c-In2O3, complex of substitutional Si on the In site and substitutional Al on the In site, in its lowest form at each charge | HSE06 hybrid DFT (remark: not checked against measurements) | lowest principal value of the elastic dipole (positive if it expands the crystal) (charge +1, Fermi level at the valence band top) -24.9 eV | middle principal value of the elastic dipole (positive if it expands the crystal) (charge +1, Fermi level at the valence band top) -21.2 eV | highest principal value of the elastic dipole (positive if it expands the crystal) (charge +1, Fermi level at the valence band top) -11.2 eV